DFT results

N12 predicts that Cl substituting for O (2-fold site) in SrV3O7 (space group Pmmn) (1 in 28) has a calculated widest gap near the Fermi level of 0.453 eV and a calculated gap between filled and empty levels of 0.453 eV. TM gives P₂S₃ (space group Pnma, orthorhombic) (remark: doubtful: it includes the strain energy of another functional's geometry) a formation energy of -0.10 eV per atom. Measurements on P2S3 (phase not stated) find a formation enthalpy of -19.2 kcal/mol, or -0.167 eV/atom (relative to white phosphorus). r2SCAN predicts that V₃W₃Mo₂(0 1 0) (space group Immm, orthorhombic) (film 6.5 angstroms in thickness) has a density of states within about 0.2 eV of the Fermi level of 1.038 states/eV per atom. PBEsol gives PdCu5Zn6 (space group Cmmm) a lowest optical phonon at the zone centre (negative if imaginary) of 89.17 cm⁻¹.